DFT results

* K2FeSe2 (Ibam): HSE06 average volume per atom 29.4 A^3/atom
* MoBr<sub>3</sub> (Pm-3m, #221): AM05 (remark: not the ground state; doubtful) magnetic moment per atom 0.00 μB/atom
* Cu<sub>2</sub>SiTe<sub>3</sub> (Cm, #8), Imm2-ordered: r2SCAN density 5.720 g/cc, average nearest-neighbor distance ⟨d<sub>NN</sub>⟩ 2.537 angstrom [lab value: Cu2SiTe3 (cubic): density 5.47 g/cm³ (possibly tetragonal)]
* Al<sub>5</sub>InSb<sub>6</sub> (Pm, #6), (001) in-plane biaxial strain of +0.5%: LDA theoretical minimum vertical band gap 1.000 eV
* In<sub>2</sub>Al<sub>3</sub>AsBi<sub>4</sub> (R3m, #160): PBEsol lowest ω<sub>opt</sub>(Γ) (< 0 if imaginary) 20.57 cm⁻¹
* AuPtS<sub>2</sub> (P2/m, #10): PBEsol DOS near E<sub>F</sub> (about ±0.2 eV) 0.229 states/eV per atom
* C<sub>10</sub>H<sub>8</sub>Br<sub>2</sub>F<sub>2</sub>Sb<sub>2</sub>Ni (P-1, #2), fixed C<sub>10</sub>H<sub>8</sub>Br<sub>2</sub>F<sub>2</sub>Sb<sub>2</sub>Pt cell: rVV10 theoretical E<sub>g</sub> 0.00 eV
* Ni3ZnO7 (R-3): DD-RSH-CAM theoretical E<sub>g</sub> 3.05 eV
* Ni<sub>4</sub>RuPt<sub>3</sub> (Pmm2, #25): PBEsol incompressibility 260 GPa
* Ni<sub>2</sub>Mn (Cmcm, #63): MACE-MPA-0 (machine-learned potential) (remark: not the ground state; without LO-TO splitting) highest optical phonon frequency at Γ 251 cm⁻¹
* Al<sub>3</sub>PtNi<sub>2</sub> (P3m1, #156): HSE06 average volume per atom 13.5 A^3/atom
* Sc<sub>2</sub>SbTe (Pmmn, #59): PBEsol average volume per atom 24.9 A^3/atom
* HfMoSn2Se8 (C2/m), -2.25% biaxial strain in the (010) plane, other dimensions held: HSE06 magnetic moment per atom 0.16 μB/atom
* Pt<sub>4</sub>W (I4/m, #87), (110) in-plane biaxial strain of +1.2%: PBEsol DOS near E<sub>F</sub> (about ±0.2 eV) 0.866 states/eV per atom, energy difference ΔE with respect to the unstrained lattice 5.735 meV per atom, mean biaxial stress (tension positive) 5.004 GPa
* C<sub>4</sub>H<sub>12</sub>I<sub>4</sub>N<sub>2</sub> (P-1, #2): r2SCAN lowest ω<sub>opt</sub>(Γ) (< 0 if imaginary) 35.17 cm⁻¹, relative permittivity ε<sub>r</sub> (electronic contribution, averaged over directions) 4.012, mean long-wavelength refractive index 2.003
* CaFeGe2 (Cmcm): PBEsol magnetic moment per atom 0.00 μB/atom